Simulation summary

- tetragonal K₂BrI (space group P4/mmm): BLYP electron band mass 0.37 m₀
- trigonal Zr₅S₈Se₂ (space group P-3m1), lattice parameters set to Sn₅S₈Se₂ values: DFT-PBEsol electron band mass 0.57 m₀
- MoSTe, 2D form, +2% uniaxial strain along the shortest lattice vector, other dimensions fixed: DFT-PBE electron band mass 0.64 m₀
- kochkarite (Bi₄PbTe₇) (space group P-3m1), +1.5% equibiaxial strain in (0001): PBE+D3(BJ) (remark: doubtful: the gap is so narrow that the bands may be inverted) electron band mass 0.11 m₀ [experiment: Bi4PbTe7 (P-3m1): electron mass 0.29 m_e (effective carrier mass, strongly degenerate n-type, plasma edge reflectivity)]